crystal	symmetry	method	remark	energy of mixing from HfNb2TiO8 and HfV2TiO8 in the Pmmm structure [meV/atom]
HfNbO8TiV	#47	DFT-PBEsol	doubtful: the cell and its end members may not have kept one structure	-33.91